DFT results

Compound & Symmetry & System & Method & Result \\
\hline
Zr$_{2}$N & P-3m1 & neutral Va$_{Zr}$, 27 atoms per supercell & HSE12s & electronic density of states near the Fermi level (within about 0.4 eV) 0.572 states/eV per atom \\
TaNbCo$_{3}$Al$_{3}$ & P4mm & Ru$_{Co}$ (next to 4 Al, 4 Co and 4 Ta), 1 in every 12 substituted & r2SCAN+rVV10 & electronic density of states near the Fermi level (within about 0.4 eV) 0.594 states/eV per atom; near-E$_{F}$ spin polarization -5.78 %; net magnetic moment of the simulation cell (spin only) 12.62 μB; largest atomic spin magnetic moment 1.509 μB \\